DFT results

| formula | case | theory | remark | energy of the heaped or upright form less the flat-lying form [eV] |
|---|---|---|---|---|
| Mn cluster (n = 5) deposited on α-cristobalite SiO2(101) with 4.9 Q³ (single) silanols per nm² | unreacted with the surface | PBEsol | the same calculation in r2SCAN+rVV10 missed its lab check; rests on an intact structure that is metastable against reacting with the surface; its magnetic state differs between methods; the flat form isn't level | -1.24 |
| a 5-atom Nb cluster on bare TiN(100) | unreacted with the surface | RPBE | the same calculation in r2SCAN+rVV10 missed its lab check | -0.13 |